HfFeRhIn (F-43m) by r²SCAN -> density of states within about 0.4 eV of the Fermi level 0.357 states/eV per atom
PtHf<sub>2</sub>Zr<sub>2</sub>Se<sub>10</sub> (No. 156), uniaxial strain ε = -0.75% along [11-20] by BEEF-vdW -> calculated smallest direct gap 0.904 eV
AuIn2SnBi (P3m1), +1.5% biaxial strain in the (0001) plane by SCAN+rVV10 -> volume 27 Å³/atom
ordered LiGaSe<sub>1.5</sub>Te<sub>0.5</sub> (No. 5) by SevenNet-0 (machine-learned potential) -> shear modulus (Hill average) 11.83 GPa, Young's modulus (Hill average) 31.32 GPa, Poisson's ratio (Hill average) 0.323, longitudinal speed of sound in a polycrystal 3.289 km/s, transverse speed of sound in a polycrystal 1.680 km/s, elastic Debye temperature 190.1 K
Na2InAlSe4 (I-4) by N12-SX -> volume 28 Å³/atom
Mn4GeTe5 (R-3m) by PET-OMat-S (machine-learned potential) (remark: not the ground state) -> formation energy -0.1 eV/atom
ordered ZrPtTe1.5Se2.5 (Pm) by DFT-LDA -> density of states within about 0.4 eV of the Fermi level 0.226 states/eV per atom
VSn<sub>2</sub>Ga<sub>3</sub>Ca<sub>3</sub>O<sub>14</sub> (No. 150) by GGA-PBEsol (remark: doubtful) -> extinction coefficient at 589 nm 0.206
Rb2CaF2I2 (I4/mmm) by r²SCAN -> formation energy -2.7 eV/atom
GaCoAu<sub>4</sub> (No. 65) by GGA-PBEsol -> formation energy 0.0 eV/atom
Bi<sub>2</sub>FeO<sub>6</sub> (No. 58), P = 5 GPa by GGA-PBEsol -> volume 13 Å³/atom
PtGe<sub>2</sub>O<sub>4</sub> (No. 14) by r²SCAN+rVV10 -> formation energy -1.2 eV/atom
alpha-ThSi2-type LaSi<sub>2</sub> by r²SCAN -> density of states within about 0.2 eV of the Fermi level 0.439 states/eV per atom
PdNa<sub>2</sub>Br<sub>6</sub> (No. 148), in the Na<sub>2</sub>PdCl<sub>6</sub> lattice by PET-MAD-S 1.6+D3(BJ) (machine-learned potential) -> shear modulus (Hill average) 16.08 GPa, Young's modulus (Hill average) 43.68 GPa, elastic constant C11 72.43 GPa, elastic constant C12 38.18 GPa, elastic constant C13 43.41 GPa, elastic constant C33 66.66 GPa
ordered Cs<sub>0.5</sub>Rb<sub>0.5</sub>CuF<sub>3</sub> (No. 97) by MS-B86bl -> volume 17 Å³/atom
Bi<sub>2</sub>Sb<sub>2</sub>S<sub>3</sub> (No. 166) by PET-OMAD-S+D3(BJ) (machine-learned potential) (remark: without LO-TO splitting) -> highest zone-center phonon frequency 236 cm-1
CsCl-type NpSe by r²SCAN -> volume 23 Å³/atom
ZnTe (No. 181), -2.4% (11-20) biaxial strain by GW (G₀W₀@r²SCAN) -> calculated band gap 1.4 eV; vs measured: unstrained ZnTe (cubic, F-43m): band gap = 2.2 eV (298 K)
ordered Mg<sub>0.375</sub>Cd<sub>0.25</sub>Zn<sub>0.375</sub>Se (No. 8), P = 12 GPa by DFT-LDA -> calculated smallest direct gap 1.328 eV
SnGe<sub>2</sub>C<sub>3</sub>Si<sub>2</sub> (No. 1), -2.4% (001) biaxial strain by PET-OMat-S (machine-learned potential) -> volume 14 Å³/atom
Cu2CdPbS3Te (Cm) by GGA-PBEsol -> mean distance from the Cu site to its 4 nearest neighbours 2.349 Å
ordered In<sub>0.25</sub>Ga<sub>0.75</sub>P (No. 156) by r²SCAN+rVV10 -> mean electron effective mass 0.19 m_e
Fe<sub>2</sub>YS<sub>6</sub> (No. 162) by GGA-PBEsol -> density of states within about 0.2 eV of the Fermi level 0.486 states/eV per atom, spin polarisation near the Fermi level -4.12 %, largest spin moment on one atom 0.346 μB
CSe<sub>2</sub> (No. 60) by r²SCAN+D3(BJ) (remark: doubtful) -> mean electron effective mass 1.11 m_e